Simulation summary

rhombohedral InGa3O6 (R3), +0.75% [0001] uniaxial strain by DFT (PBEsol) -> lattice constant a 5.122 Å, lattice constant c 13.78 Å, density 6.683 g/cm³, mean distance to the nearest neighbour 1.957 Å, shortest distance from In to its first shell of neighbours 2.084 Å, longest distance from In to its first shell of neighbours 2.261 Å